Simulation summary

[r2SCAN+rVV10] AlHgS2 in C2, no. 5: net magnetization = 0.0 μ_B/atom